First-principles data

Task: estimate the PBEsol ΔSCF on r2SCAN geometries result for In on Zn's site in zinc-blende ZnSe (space group F-43m) (charge +1, atom: Se with 3 Zn at 2.49 Å and 1 In at 2.59 Å, 2.6 Å from the defect) (remark: such values missed their lab check, which had only other elements).
Answer: Se 3d core-level shift relative to the perfect crystal 0.56 eV